{"compound": "gas-phase ion-pair formation e⁻ + SiMe2(OH)2 → SiMe(OH)2⁺ + CH3⁻ + e⁻", "method": "CCSD(T)//ωB97X-D3(BJ)", "remark": "not checked against measurements", "thermochemical threshold at 0 K [eV]": 10.34}
{"compound": "the reaction SiFI3* → SiFI2* + I* on Si-terminated TaSi2(10-12)", "method": "harmonic transition-state theory on RPBE//rev-vdW-DF2", "remark": "the surface itself rearranges", "base-10 logarithm of the per-site reverse rate constant in s⁻¹ at 300 °C and unit coverages": 0.8}
{"compound": "bare TiN(100)", "system": "reaction MoCl5 → MoCl4* + Cl* at a full inhibitor layer of hexanethiol (bound by HexSH → C6H13S* + ½ H2; 5.6 per nm²), less one molecule per cell,, 1.78 nm² cell, gas at 10 Pa", "method": "transition-state theory on optB88-vdW//r²SCAN+rVV10", "remark": "not checked against measurements; from a constrained structure, not a true saddle; other bonds change too; the adsorbed precursor is ionized, so this holds only at about one per cell; the inhibitors move aside, over an unknown barrier; the top may be a constrained point on the way into the layer; with estimated vibrations", "common logarithm of the net per-site reaction rate in s⁻¹ at 250 °C, competition from other reactions ignored": 3.5, "common logarithm of the net per-site reaction rate in s⁻¹ at 400 °C, competition from other reactions ignored": 2.3, "common logarithm of the net per-site reaction rate in s⁻¹ at 550 °C, competition from other reactions ignored": 1.5}
{"compound": "H-covered 4H-SiC(0001) with bilayer steps", "system": "reaction Al(CH3)3(g) + H* → Al(CH3)2* + CH4(g) (exchange with a surface group; the two bonds swap partners) at a surface C atom at a step's edge, 2.62 nm² cell", "method": "ωB97M-V//r²SCAN+rVV10", "remark": "not checked against measurements", "activation barrier relative to the adsorbed state [eV]": 2.04, "E_TS relative to separated reactants [eV]": 1.51, "reverse activation energy from the adsorbed products [eV]": 2.34, "overall kinetic barrier for reaction and desorption (largest cumulative climb between any state and a later one) [eV]": 2.04}